Calculated properties

a bilayer of GaSe-type Ga2SSe (S-Ga-Ga-Se from the bottom) on SnS2 in AbC CbbC stacking (sites lettered from the bottom, anions in capitals, strained to a common lattice) was studied in r2SCAN+rVV10 (remark: not checked against measurements), where its energy relative to AbC AccA stacking equals 69.81 meV per unit cell, its d_int (distance between the layers' facing atomic planes) equals 3.795 Å and its potential step (top vacuum minus bottom vacuum) equals 236.3 mV.
Within DD-PBE0 on HSE06 geometries, silicon-site bismuth in α-quartz silica (charge 0, spin 1/2, about C1 symmetry, nucleus: Si with 4 O at 1.60 to 1.62 Å, 4.27 Å from the atom with the most spin) is found to have an atomic spin population (Voronoi partitioning) of 0.004 electrons.
interstitial O at the coincidence interface of IrAl(110) with O-terminated α-quartz SiO2(0001) (most stable site, one solute atom per 1.27 nm², matched at 10:6 surface cells, rotated by 0°, SiO2 strained by 1.4% and -0.6%) was studied in r2SCAN (remark: an idealized interface, with no sites tried inside the SiO2; the partner has distorted; the host has moments that may be an artifact), where its nearest Al neighbour distance from the O solute equals 1.79 Å, its Bader charge of the oxygen solute equals -1.75 e and its V_Vor(O solute) equals 12.8 Å³.
Within a mean-field microkinetic model on rev-vdW-DF2 (worse than guessing on published processes), two-step thermal ALD of W on W(110), with a WOF4 dose followed by a 1,3-cyclohexadiene dose (doses: 10 Pa for 2 s then 100 Pa for 10 s, with 5 s purges, chd: 1,3-cyclohexadiene) (remark: this model missed its lab check; saturation is unsure, as dense layers rebuild the surface; no growth of W, with solid C favoured; that may be false, as this functional puts deposition too far uphill) is found to have a net W atom uptake per ALD cycle at 200 °C of 0.00 atoms/nm².
Within ωB97X-D3(BJ), gaseous Pt(CH3)F(CO)2 is found to have an electric dipole moment of 3.63 D.
Within r2SCAN+rVV10, the reaction GaMe3 → GaMe2* + Me* (dissociative adsorption) on adsorbate-free (10-10) surface of wurtzite-type ZnO (1.34 nm² cell) is found to have a qB(reacting Zn, TS) of 1.18 e, a qB(reacting O, TS) of -1.30 e, a qB(reacting Ga, TS) of 1.43 e and a qB(reacting C, TS) of -0.46 e.
An ordered monolayer of the phosphonic acid C8H19O3P (R-PO(OH)2 → RPO3* + H2, R = octyl) on unmodified tantalum (110) (3.72 molecules per nm², 2 per cell) was studied in rev-vdW-DF2, where its total number of gauche linkages in the tails equals 0 per cell, its average number of bonds between adsorbate and surface, Nb equals 4.5 per molecule and its average length of the bonds between the molecule's oxygen and surface tantalum equals 2.23 Å.
Within RPBE on r2SCAN+rVV10 geometries, the short-circuited Cu/o-Hf0.5Zr0.5O2/Cu heterostructure (polar Pca2_1 phase, all layers (001)-oriented) (8 cation planes thick, ordered alloy, fcc Cu strained to fit the film, abrupt single-domain model, polarization counted from cubic fluorite) (remark: not checked against measurements) is found to have an out-of-plane electric field in the film (negative when opposite to the polarization) of 1.9 MV/cm.
perovskite-phase SrTiO3 with Na occupying 2 of the Sr sites and Ta occupying 2 of the Ti sites in 8 formula units (one quasi-random cell, stress-free, space group Cm, pseudocubic axes a ≤ b ≤ c, single domain at 0 K and fixed strain) was studied in r2SCAN+rVV10 with PBEsol's Born charges and ε∞ (remark: this method missed its lab check; the field probably drives it into or near another form; the cell is polar, so this may be a frozen ferroelectric's response; its force constants are noisier than usual; omits the quantum motion that keeps real SrTiO3 non-polar), where its field-induced polarization at 1 MV/cm along c (softer field polarity) equals 25.61 μC/cm² and its ESD at 1 MV/cm (along c, softer polarity) equals 12.15 J/cm³.
HF-induced scission of the Si–O linkage of Si(OH)F2-OH in the aqueous phase (3 further explicit waters, etchant at 1 mol/L, associative path) was studied in DLPNO-CCSD(T)/CBS//B3LYP-D4 plus ωB97M-V/SMD solvation (remark: this method missed its lab check), where its G(first intermediate, adduct) − G(separated reactants) at 25 °C equals 18.3 kJ/mol, its Gibbs free energy of the second intermediate (adduct) relative to the separated reactants at 25 °C equals 12.9 kJ/mol and its ΔG(separated reactants → product complex) at 25 °C equals 11.2 kJ/mol.
A nickel interstitial neighboring substitutional selenium in silicon (Si) (charge +2) was studied in r2SCAN (remark: such values missed their lab check; one k-point can split like atoms by about 0.3 eV; the frozen core may make Si's shifts 10 to 20% too large), where its Si 2p core-electron binding energy shift ΔCEBE referenced to defect-free bulk (initial-state model, mean of 2 atoms at a distance of 2.2 Å from the defect centre) equals 1.29 eV, its initial-state shift in Si 2p core-electron binding energy (ΔCEBE) from its perfect-crystal value, for a single atom 3.0 Å from the defect center equals 1.37 eV, its Si 2p core-electron binding energy shift ΔCEBE referenced to defect-free bulk (initial-state model, mean of 2 atoms at a distance of 3.1 Å from the defect centre) equals 0.72 eV, its ΔEB(Si 2p) relative to the perfect crystal (initial state, mean of 2 atoms 3.5 Å from the defect centre, 3rd highest value among 3 kinds of site there) equals 0.61 eV, its initial-state Si 2p core-level binding energy shift relative to the pristine crystal for an atom 3.5 Å from the defect center (2nd highest value among 3 inequivalent site types at that distance) equals 0.70 eV and its initial-state ΔEB(Si 2p), defective minus perfect crystal, for a single atom 3.5 Å from the defect centre (highest signed value of 3 site types there) equals 1.43 eV.
Within ωB97M-V/C-PCM//B3LYP-D4, the process HOCl + Ge(OH)(SiH3)3 → HCl + Ge(OH)(SiH3)2(OSiH3) in the aqueous phase (undissociated molecules at 1 mol/L in pure water, no explicit solvent) (remark: checked against only a few measurements) is found to have a G(products) − G(reactants) at 25 °C of -358.9 kJ/mol.
Within PBEsol, the band of the umbrella of CH3 bonded to C (2 modes per cell) at the reacting site after the step AlMe2(OiPr) → AlMe(OiPr)* + Me* on Ru(0001) (clean) (1.0 nm² cell) (remark: not checked against measurements; the product may have lower forms) is found to have an out-of-plane IR intensity per cell of 11 km/mol.
Within r2SCAN, La on Al's site in V2AlC [P63/mmc] (remark: not checked against measurements; may not be converged with the cell's size) is found to have a La impurity formation energy, referenced to bulk La and bulk Al of 3.78 eV.
The band of the symmetric N-C stretch of CH3 bonded to N (3 modes per cell) at the reacting site after the step S-H* + Hf(NMe2)4 → S-Hf(NMe2)3* + HNMe2 on Ge(100)-2×1 saturated with one SH and one H per dimer (SH groups aligned on one side of the row) (1.3 nm² cell) was studied in rev-vdW-DF2 (remark: the product may have lower forms), where its intensity-weighted centroid of the harmonic frequencies equals 939 cm⁻¹.
Within HSE06 on r2SCAN geometries, a Ga atom (bonded to 4 O; 3.78 Å from the defect) at interstitial H (charge -1; as H on metal; nearest metals In at 1.9 Å, In at 2.0 Å, Ga at 2.7 Å, In at 3.1 Å and Zn at 3.2 Å) in amorphous phase of In-Ga-Zn-O with 2:3:1 cation stoichiometry (remark: such values missed their lab check; a learned potential made the glass; usually not the lowest form at this charge; includes a lasting rearrangement of the glass; the sign means little, as η is near 1) is found to have a C_Q(⁷¹Ga) of -14.8 MHz.
Within ωB97X-D3(BJ), the homogeneous gas reaction IrCl3 + SiCl2 → Ir(SiCl3)Cl2 (bond insertion) is found to have a Hirshfeld charge on Ir in the product of 0.18 e and a Hirshfeld charge on Si in the product of 0.27 e.
The etch step *GaCl + Cl2(g) → *GaCl-Cl + Cl (on 1 N), where Cl is shared with Ga (Cl2 splitting its Cl-Cl bond; once the site has reacted with 1 Cl2) on clean GaN(10-10) slab (0.99 nm² cell) was studied in HSE06-D3(BJ)//r2SCAN+rVV10 (remark: not checked against measurements; a barrierless path may exist; a higher saddle may lie on the way; a lower path may exist; the saddle covers only a later part of the step), where its energy barrier from the start of the reaction path equals 0.61 eV and its transition-state energy relative to the separated reactants equals -2.35 eV.
the reaction Ru(CO)4* → Ru(CO)3* + CO* on Al-terminated RuAl(100) precovered with 14.9 Al per nm² (1.07 nm² cell) was studied in harmonic transition-state theory on RPBE//rev-vdW-DF2 (remark: the layer is metastable; may be too fast, as any rise to the separated fragments isn't counted), where its log10 k_fwd (s⁻¹) at 200 °C equals 12.7, its log10 k_fwd (s⁻¹) at 300 °C equals 12.7, its log10 k_fwd (s⁻¹) at 400 °C equals 12.7 and its common logarithm of the reaction probability per molecule striking the surface from the gas at 300 °C equals 0.0.
Within r2SCAN on HSE06 geometries, aluminum-site platinum in alpha-alumina [R-3c] (charge -1, spin 1, about C3 symmetry, nucleus: O with 3 Al at 1.79 to 1.92 Å and 1 Pt at 2.09 Å, 2.09 Å from the atom with the most spin, mean of 3 alike) (remark: in a test radical the isotropic part was over 25% off the all-electron value) is found to have a ¹⁷O hyperfine coupling (Axx + Ayy + Azz)/3 of -35.4 MHz and an anisotropic ¹⁷O hyperfine coupling constant b (A∥ = a + 2b) of -8.97 MHz.
A boron vacancy neighboring boron-site silicon in cubic boron arsenide [F-43m] (in its lowest form at each charge) was studied in DD-r2SCAN (remark: not checked against measurements), where its ΔV_rel (q = -1, EF = EV) equals 11.1 Å³, its defect relaxation volume in charge state -1 at EF = E_CBM equals 12.2 Å³, its lowest (most negative or least positive) strain derivative of the formation energy among defect orientations, (001) biaxial tension, charge state -1, Fermi level at the valence band maximum equals -170 meV/%, its max. slope of formation energy vs. (001) biaxial tensile strain across orientational variants of the defect, q = -1, EF = VBM equals -124 meV/%, its lowest slope of formation energy vs. tensile strain among defect orientations, uniaxial stress along [110], charge -1, Fermi level at the valence band maximum equals -117 meV/% and its max ∂E_form/∂ε for [110] uniaxial stress, tension positive, maximum taken over orientations, charge state q = -1, εF = VBM equals -4 meV/%.
Within r2SCAN+rVV10 with PBEsol's Born charges and ε∞, a perovskite SrZrO3 supercell of 8 formula units with 2 Sr replaced by Nd and another 1 Sr removed (lowest arrangement found, stress-free, space group Pm, pseudocubic axes a ≤ b ≤ c, single domain at 0 K and fixed strain) (remark: not checked against measurements) is found to have a dielectric constant along a between fields of ±1 MV/cm of 31.6, a change in a-axis polarization from 0 to 1 MV/cm for the field polarity with the smaller response of 2.69 μC/cm², an a-axis stored energy density U at 1 MV/cm for the stiffer polarity of 1.36 J/cm³, a field-induced polarization along a at 1 MV/cm (softer sense) of 2.72 μC/cm² and an energy storage density at 1 MV/cm along the a axis, in the softer sense of 1.36 J/cm³.
Si substituting for Ta in amorphous Ta40W35Si25 (mean over sites) was studied in RPBE on r2SCAN geometries (remark: not checked against measurements; a learned potential made the glass; some hops differ from the host atom's; only 2 sites gave a value; sites were chosen for an easy hop of the host's atom), where its Eb(solute–V_Ta), neighbouring pair, positive for attraction equals -0.04 eV and its vacancy-assisted diffusion activation energy measured from the Ta self-diffusion value (difference of migration barriers, less the binding to the vacancy) equals -0.67 eV.
Silicon-site magnesium neighboring silicon-site gallium in 4H-silicon carbide (4H polytype, charge -1, Cs symmetry, local vibrational mode: the highest of 3, mostly of atoms other than the defect's Mg, in a phonon gap) was studied in r2SCAN (remark: the ground state's spin is unsure), where its fraction of the mode's kinetic energy on a C atom 2.05 Å from the defect's Mg atom equals 0.41, its kinetic energy fraction of the mode localized on a C atom near the defect equals 0.19 and its fraction of the mode's kinetic energy localized on the defect's Mg atom equals 0.05.